Within r2SCAN+rVV10, the (01-11) surface of HgGeTe (P3m1) is found to have an E_surf of 0.37 J/m^2.
Mg2NbN3(1 3 1) (C2/m) was studied in r²SCAN, where its E_surf equals 1.18 J/m^2.
Al2GeS(1 0 2) (I-42d) was studied in r2SCAN+rVV10, where its E_surf equals 0.94 J/m^2.
LaMgNi2(2 1 0) (Pnma) (spin-restricted) was studied in r²SCAN, where its E_surf equals 1.07 J/m^2.